formula; system; method; remark; mean harmonic wavenumber weighted by IR intensity [cm^-1]
α-cristobalite SiO2(101) with 4.9 single silanols per nm²; "band of the bend of CH bonded to two C and Ru (mixed with the skeletal bend at CH bonded to two C and Ru; the 6th highest in wavenumber of 6 such; 5 modes per cell) at the reacting site after the step O-H* + RuCpEt(CO)2 → O-Ru(C5H5)(CO)2* + C2H6, 1.6 nm² cell"; rev-vdW-DF2; "such values missed their lab check in r2SCAN+rVV10; the product may have lower forms"; 821